First-principles data

We ran rev-vdW-DF2 on the reaction Ti(CH3)CpCl2* → TiCpCl2* + CH3* on Al-terminated γ-TiAl(110) (remark: the barrier may be far too high, as the path may not begin at the reactant's lowest pose; DFT didn't follow the whole path) and found that its transition-state Ti–C bond length for the bond being broken is 2.21 angstrom, its ν_imag of the transition state (magnitude, slab frozen) is 73 cm^-1, its net Bader charge of the adsorbate at the transition state is -0.99 e and its change in forward activation energy on including zero-point energy is 0.05 eV.
We ran rev-vdW-DF2 on the reaction between an adsorbed hydrogen atom and adsorbed Ti(CH3CH(CH2)CH3)Cl3 yielding surface-bound TiCl3 and CH3CH(CH3)CH3 on the aluminum-terminated Al3Ti(110) surface and found that its transition-state Ti–C bond length for the bond being broken is 2.31 angstrom, its C-H separation at the saddle point for the nascent bond is 1.58 angstrom, its ν_imag of the transition state (magnitude, slab frozen) is 784 cm^-1, its net Bader charge of the adsorbate at the transition state is -1.65 e and its change in forward activation energy on including zero-point energy is -0.01 eV.
When the reaction Ti(N(CH3)2)2* + H* → Ti(N(CH3)2)* + HN(CH3)2* on Si/Ti-terminated C54-TiSi2(131) (axes a < b < c) is calculated with rev-vdW-DF2 (remark: the saddle has no imaginary mode on a rigid slab; the surface itself rearranges; the saddle is only one stage's, and another may be higher; DFT didn't follow the whole path), the transition-state Ti–C bond length for the bond being broken is 3.67 angstrom, the N-H separation at the saddle point for the nascent bond is 1.03 angstrom, the net Bader charge of the adsorbate at the transition state is 0.54 e and the change in forward activation energy on including zero-point energy is 0.21 eV.